Simulation summary

## MnRuNiAl (space group F-43m), +2.25% uniaxial strain along [001], other dimensions held
r²SCAN results
N(E) within ~0.2 eV of E<sub>F</sub>: 0.403 states/eV per atom
Fermi velocity averaged over the Fermi surface: 2.097 10⁵ m/s
electron spin polarization in an energy window around E<sub>F</sub>: 71.37 %
largest local magnetic moment (spin contribution): 3.536 μB
E<sub>strained</sub> − E<sub>unstrained</sub>: 5.535 meV/atom
stress along the uniaxial loading direction (positive for tension): 5.939 GPa

## monoclinic InGeP (space group #8)
optB88-vdW results
N(E) within ~0.2 eV of E<sub>F</sub>: 0.446 states/eV per atom
Fermi velocity averaged over the Fermi surface: 9.655 10⁵ m/s

## orthorhombic RePt<sub>5</sub> (space group #65)
r²SCAN results
N(E) within ~0.2 eV of E<sub>F</sub>: 1.013 states/eV per atom

## tetragonal SbSO (space group #139), under uniaxial strain of +2% in the [110] direction, other dimensions fixed
r2SCAN-L results
N(E) within ~0.2 eV of E<sub>F</sub>: 0.097 states/eV per atom

## Ta3NbRh4In2 (space group Amm2), -0.8% biaxial strain in the (010) plane
r²SCAN results
N(E) within ~0.2 eV of E<sub>F</sub>: 0.723 states/eV per atom
E<sub>strained</sub> − E<sub>unstrained</sub>: 1.922 meV/atom
half-trace of the in-plane stress tensor (compression negative): -2.187 GPa

## orthorhombic La<sub>4</sub>CS<sub>2</sub> (space group #65)
PBEsol results
N(E) within ~0.2 eV of E<sub>F</sub>: 0.657 states/eV per atom
VRH shear modulus G: 33.86 GPa
isotropic Young's modulus in the Voigt–Reuss–Hill (VRH) scheme: 86.38 GPa
Poisson's ratio from the Hill-averaged bulk and shear moduli: 0.276
aggregate compressional wave velocity V<sub>P</sub>: 4.418 km s⁻¹
transverse elastic wave velocity in the polycrystal: 2.458 km s⁻¹

## tetragonal Sr<sub>2</sub>Fe<sub>2</sub>OS<sub>2</sub>Cl<sub>2</sub> (space group #139), [001] axis strained uniaxially by +1%
r2SCAN+SOC results
N(E) within ~0.2 eV of E<sub>F</sub>: 0.322 states/eV per atom
largest local magnetic moment (spin contribution): 3.574 μB
maximum absolute site-resolved orbital moment m<sub>orb</sub>: 0.041 μB

## LaMo2Si2C (space group P4/mmm), +2.4% uniaxial strain along [110], other dimensions held
r²SCAN results
N(E) within ~0.2 eV of E<sub>F</sub>: 0.434 states/eV per atom
E<sub>strained</sub> − E<sub>unstrained</sub>: 9.236 meV/atom
stress along the uniaxial loading direction (positive for tension): 7.321 GPa

## orthorhombic WAlO<sub>4</sub> (space group #65), +2% biaxial strain parallel to (001), zero out-of-plane strain
r2SCAN-L results
N(E) within ~0.2 eV of E<sub>F</sub>: 0.192 states/eV per atom
E<sub>strained</sub> − E<sub>unstrained</sub>: 13.55 meV/atom
half-trace of the in-plane stress tensor (compression negative): 11.15 GPa

## Mo3Cr (space group Immm), -1% biaxial strain in the (001) plane
PBEsol results
N(E) within ~0.2 eV of E<sub>F</sub>: 0.675 states/eV per atom
Fermi velocity averaged over the Fermi surface: 5.988 10⁵ m/s
E<sub>strained</sub> − E<sub>unstrained</sub>: 3.955 meV/atom
half-trace of the in-plane stress tensor (compression negative): -4.657 GPa

## ZrGa (space group P4/mmm), on the lattice of ZrAl
BEEF-vdW results
N(E) within ~0.2 eV of E<sub>F</sub>: 0.674 states/eV per atom
Fermi velocity averaged over the Fermi surface: 5.392 10⁵ m/s
intraband plasma frequency ω<sub>p</sub> (isotropic average): 5.667 eV
ħω_p,ab: 6.109 eV
ħω_p,c: 4.658 eV
(ρλ)_avg over directions: 9.741 10⁻¹⁶ Ω m²

## rhombohedral Sb<sub>2</sub>B<sub>3</sub>P<sub>4</sub>As (space group #160), in the Al<sub>2</sub>B<sub>3</sub>P<sub>4</sub>As lattice
r²SCAN results
N(E) within ~0.2 eV of E<sub>F</sub>: 0.200 states/eV per atom

## B20 PdAl, (001) biaxial strain, ε = +2%
HSE06 results
N(E) within ~0.2 eV of E<sub>F</sub>: 0.216 states/eV per atom
E<sub>strained</sub> − E<sub>unstrained</sub>: 9.987 meV/atom
half-trace of the in-plane stress tensor (compression negative): 5.279 GPa

## tetragonal Nb<sub>3</sub>P<sub>2</sub> (space group #127)
r²SCAN results
N(E) within ~0.2 eV of E<sub>F</sub>: 0.621 states/eV per atom

## hexagonal ScRh<sub>3</sub> (space group #194)
HSE06 results
N(E) within ~0.2 eV of E<sub>F</sub>: 0.440 states/eV per atom
VRH shear modulus G: 96.24 GPa
isotropic Young's modulus in the Voigt–Reuss–Hill (VRH) scheme: 249.8 GPa
C<sub>11</sub>: 349.3 GPa
C<sub>12</sub>: 142.3 GPa
C<sub>13</sub>: 117.1 GPa

## tetragonal Nb<sub>3</sub>Mo<sub>2</sub>Pd (space group #123)
HSE06 results
N(E) within ~0.2 eV of E<sub>F</sub>: 0.679 states/eV per atom

## trigonal Hf<sub>2</sub>SnSe<sub>4</sub>Te<sub>2</sub> (space group #156)
r2SCAN+D3(BJ) results
N(E) within ~0.2 eV of E<sub>F</sub>: 0.142 states/eV per atom

## tetragonal VW<sub>2</sub> (space group #139), applied [001]–[110] shear of +1.5%
TM results
N(E) within ~0.2 eV of E<sub>F</sub>: 0.464 states/eV per atom
Fermi velocity averaged over the Fermi surface: 6.549 10⁵ m/s
E<sub>strained</sub> − E<sub>unstrained</sub>: 0.916 meV/atom
τ<sub>shear</sub>: 1.523 GPa

## monoclinic Mg<sub>3</sub>CuS<sub>3</sub>Se (space group #8)
r²SCAN results
N(E) within ~0.2 eV of E<sub>F</sub>: 0.534 states/eV per atom

## Ca2PtAuP2 (space group P-6m2), +3% biaxial strain in the (001) plane
PBEsol results
N(E) within ~0.2 eV of E<sub>F</sub>: 0.258 states/eV per atom
E<sub>strained</sub> − E<sub>unstrained</sub>: 12.59 meV/atom
half-trace of the in-plane stress tensor (compression negative): 3.439 GPa

## LaPtGe3 (space group I4mm), +3% uniaxial strain along [001], other dimensions held
PBEsol results
N(E) within ~0.2 eV of E<sub>F</sub>: 0.271 states/eV per atom
E<sub>strained</sub> − E<sub>unstrained</sub>: 8.500 meV/atom
stress along the uniaxial loading direction (positive for tension): 4.373 GPa

## Mn2FeNi (space group Pmm2), at 2 GPa
SG4 results
N(E) within ~0.2 eV of E<sub>F</sub>: 1.165 states/eV per atom
Fermi velocity averaged over the Fermi surface: 2.184 10⁵ m/s

## rhombohedral Ir<sub>4</sub>Co (space group #166)
r2SCAN-L results
N(E) within ~0.2 eV of E<sub>F</sub>: 1.014 states/eV per atom
electron spin polarization in an energy window around E<sub>F</sub>: -12.45 %
largest local magnetic moment (spin contribution): 1.659 μB

## cubic La<sub>3</sub>AlO (space group #221)
AM05 results
remark: doubtful
N(E) within ~0.2 eV of E<sub>F</sub>: 0.612 states/eV per atom

## tetragonal YHfZn<sub>4</sub> (space group #123)
PBEsol results
N(E) within ~0.2 eV of E<sub>F</sub>: 0.576 states/eV per atom
VRH shear modulus G: 45.50 GPa
isotropic Young's modulus in the Voigt–Reuss–Hill (VRH) scheme: 116.8 GPa
C<sub>11</sub>: 117.3 GPa
C<sub>12</sub>: 72.42 GPa
C<sub>13</sub>: 74.82 GPa

## TaVWRu (space group P4mm)
PBEsol results
N(E) within ~0.2 eV of E<sub>F</sub>: 0.521 states/eV per atom
Fermi velocity averaged over the Fermi surface: 3.335 10⁵ m/s

## TaMnIr2 (space group I-4m2)
WC results
remark: not the ground state
N(E) within ~0.2 eV of E<sub>F</sub>: 0.836 states/eV per atom
Fermi velocity averaged over the Fermi surface: 2.851 10⁵ m/s
electron spin polarization in an energy window around E<sub>F</sub>: 21.98 %
largest local magnetic moment (spin contribution): 2.640 μB

## V4CrFe (space group P4/mmm), +1% biaxial strain in the (001) plane
LDA results
N(E) within ~0.2 eV of E<sub>F</sub>: 0.668 states/eV per atom
E<sub>strained</sub> − E<sub>unstrained</sub>: 3.204 meV/atom
half-trace of the in-plane stress tensor (compression negative): 4.578 GPa

## hexagonal AgNi<sub>2</sub>In (space group #194)
OFR2 results
remark: doubtful: the average over energy may be far from the value at the Fermi level itself, and can even change the other way
N(E) within ~0.2 eV of E<sub>F</sub>: 0.648 states/eV per atom

## ZrCuAg2 (space group I-4m2), on the lattice of ZrAuAg2
r2SCAN+SOC results
N(E) within ~0.2 eV of E<sub>F</sub>: 0.692 states/eV per atom
Fermi velocity averaged over the Fermi surface: 4.003 10⁵ m/s

## rhombohedral La<sub>2</sub>OCl (space group #166)
BEEF-vdW results
N(E) within ~0.2 eV of E<sub>F</sub>: 0.784 states/eV per atom
Fermi velocity averaged over the Fermi surface: 3.443 10⁵ m/s
intraband plasma frequency ω<sub>p</sub> (isotropic average): 4.107 eV
ħω_p,ab: 4.217 eV
ħω_p,c: 3.877 eV
(ρλ)_avg over directions: 12.66 10⁻¹⁶ Ω m²

## hexagonal Ti<sub>2</sub>PtCuAl<sub>2</sub> (space group #187)
LDA results
N(E) within ~0.2 eV of E<sub>F</sub>: 0.863 states/eV per atom